Calculated properties

We ran LDA on a sulfur-on-oxygen substitution (site 5 of 8) in MgCdZn6O8 (space group #6) (sublattice concentration 1/16) (remark: doubtful: it includes the strain energy of another functional's geometry) and found that its substitution energy E_sub is 1.93 eV.

We ran r2SCAN+rVV10 on a tantalum-on-zinc substitution in ZnTe (space group #216) (sublattice concentration 1/16) and found that its substitution energy E_sub is 3.65 eV.

We ran HSE06 on Ag substituting for Cu in NaCuZrS3 (space group Cmcm) (1 in 6) and found that its substitution energy E_sub is 1.05 eV.

We ran SevenNet-0 (machine-learned potential) on a fluorine-on-oxygen substitution (6-fold site) in Ca6PtO8 (space group #225) (sublattice concentration 1/32) and found that its substitution energy E_sub is -0.77 eV.

We ran TM on a silicon-on-gallium substitution in GaPSe3Te (space group #1) (sublattice concentration 1/6) (remark: doubtful: it includes the strain energy of another functional's geometry) and found that its substitution energy E_sub is 1.23 eV.

We ran SG4 on a barium-on-potassium substitution (6-fold site) in K4PtP2 (space group #166) (sublattice concentration 1/16) (remark: doubtful: it includes the strain energy of another functional's geometry) and found that its substitution energy E_sub is -1.33 eV.

When a titanium-on-tantalum substitution (site 2 of 2) in ZrTa4C5 (space group #139) (sublattice concentration 1/20) is calculated with SCAN+rVV10 (remark: doubtful: it includes the strain energy of another functional's geometry), the substitution energy E_sub is -1.19 eV.

When Hg substituting for Cd in Mg3CdS4 (space group P-43m) (1 in 8) is calculated with SevenNet-0 (machine-learned potential), the substitution energy E_sub is 1.14 eV.

We ran r2SCAN-L on a zinc-on-aluminum substitution (site 1 of 5) in In2Al5As6Sb (space group #8) (sublattice concentration 1/10) (remark: doubtful: it includes the strain energy of another functional's geometry) and found that its substitution energy E_sub is 1.14 eV.

We ran SevenNet-0 (machine-learned potential) on a zirconium-on-barium substitution (site 2 of 2) in Ba3Cu4P4 (space group #164) (sublattice concentration 1/9) and found that its substitution energy E_sub is -0.08 eV.

When Br substituting for Se (next to 4 Hg) in BeHg3Se2Te2 (space group Pmm2) (1 in 8) is calculated with GAM, the substitution energy E_sub is -0.35 eV.

We ran PET-OMat-S (machine-learned potential) on Pd substituting for Au (site 2 of 2) in Ca5Au4In (space group P4/mmm) (1 in 16) and found that its substitution energy E_sub is 0.28 eV.

When a bromine-on-tellurium substitution (3-fold site) in AsTe2 (space group #12) (sublattice concentration 1/24) is calculated with MACE-MPA-0 (machine-learned potential), the substitution energy E_sub is -0.60 eV.

When an arsenic-on-silicon substitution (next to 1 Mo, 5 Si and 4 W) in HfW2MoSi8 (space group #69) (sublattice concentration 1/16) is calculated with r2SCAN, the substitution energy E_sub is 0.66 eV.

When a copper-on-tin substitution in chalcopyrite CdSnAs2 (sublattice concentration 1/8) is calculated with r2SCAN+SOC (remark: doubtful: it includes the strain energy of another functional's geometry), the substitution energy E_sub is 1.85 eV.

We ran PET-OMat-S+D3(BJ) (machine-learned potential) on a lutetium-on-barium substitution (6-fold site) in palmierite-type Ba3Nb2O8 (sublattice concentration 1/12) and found that its substitution energy E_sub is -0.36 eV.